Computed values

| Compound | Space group | Method | Modulus of rigidity [GPa] | Elastic modulus [GPa] | Poisson ratio (ν) | Volumetric mass density [g/cm3] | Modulus of hydrostatic compression [GPa] | Universal elastic anisotropy (A_U) |
|---|---|---|---|---|---|---|---|---|
| Ca3Rh7Ga2 | R-3m | r2SCAN | 60.8 | 159 | 0.31 | 7.87 | 140 | 0.29 |
| calcium ferrite-type NaTi2O4 | - | r²SCAN+U | 88.7 | 224 | 0.26 | 4.12 | 157 | 0.10 |
| type-I clathrate Ba4Au3Si20 | - | r2SCAN | 44.4 | 114 | 0.28 | 4.94 | 85.2 | 0.03 |
| gamma′-Ni3Ga | - | r2SCAN | 91.0 | 237 | 0.31 | 9.21 | 203 | 1.2 |
| AuAsTe | No. 29 | r²SCAN+rVV10 | 19.7 | 50.7 | 0.29 | 8.52 | 29.3 | 5.9 |
| Hf4NbC5 | No. 166 | r2SCAN | 204 | 484 | 0.19 | 11.8 | 259 | 0.02 |
| ZrTiGa2 | No. 123 | r2SCAN | 70.1 | 174 | 0.24 | 6.72 | 113 | 0.55 |
| CaSb2S4 | No. 5 | r²SCAN+rVV10 | 9.5 | 25.8 | 0.36 | 3.86 | 28.7 | 10 |